- Cu8Fe (I4/mmm, #139), (001) surface plane, 3.5 Å thin film: DFT-r2SCAN (remark: not the ground state) magnetic moment 0.4 μ_B/atom
- Ga2PdLaSi (Imm2, #44), (010) surface plane, 12.6 Å thin film: DFT-PBEsol surface energy 1.3 J m⁻²